Computed values

Zn₃MgSe₄ (Pmm2)
functional: GGA-PBEsol
remark: without LO-TO splitting
highest zone-center phonon frequency: 302 cm-1

Mg5Y (Cmmm), +2.4% shear strain between [001] and [100]
functional: r²SCAN
remark: without LO-TO splitting
highest zone-center phonon frequency: 245 cm-1